{"formula": "amorphous InGaZnO4", "case": "Zn atom (bonded to 4 O; 3.83 Å from the defect) (the lower in coupling of 2 such) at an O vacancy holding two H (charge +2; as one H on metal and a hydroxyl; the missing O was bonded to 3 In and 1 Ga; nearest metals In at 2.1 Å, In at 2.2 Å, Ga at 2.3 Å, In at 2.4 Å and Ga at 3.4 Å)", "xc": "LAK on r2SCAN geometries", "remark": "such values missed their lab check; a learned potential made the glass", "⁶⁷Zn NMR quadrupolar coupling parameter C_Q [MHz]": 23.0}